crystal, system, functional, remark, ¹¹⁵In NMR quadrupolar coupling parameter C_Q [MHz]
amorphous InGaZnO₄ quenched at 3 K/ps, "In atom (bonded to 6 O at 2.11 to 2.43 Å), pristine structure from quench run 4", LAK on r2SCAN geometries, "such values missed their lab check, which had only other elements; a learned potential made the glass", 95